Within PBEsol on HSE06 geometries, the silicon–germanium complex (Si_Zr–Ge_Zr) in monoclinic ZrO2 (charge -1, spin 1/2, about C1 symmetry, nucleus: Zr with 7 O at 2.05 to 2.27 Å, 3.64 Å from the atom with the most spin) (remark: this charge is never the stable one; the isotropic part is numerically unsure by about 3 MHz; the isotropic part lacks core polarization) is found to have an isotropic ⁹¹Zr hyperfine coupling a of -4.64 MHz.
Sc on Hf's site next to Sr on Hf's site in HfZrO4 (Pc) (polar orthorhombic phase, Hf and Zr in alternate (001) planes, charge 0, spin 1/2, about C1 symmetry, nucleus: Zr with 7 O at 2.02 to 2.32 Å, 2.12 Å from the atom with the most spin) was studied in HSE06 hybrid DFT (remark: a lower, rearranged state exists; the isotropic part is numerically unsure by about 3 MHz; the isotropic part lacks core polarization), where its isotropic ⁹¹Zr hyperfine coupling a equals 15.0 MHz.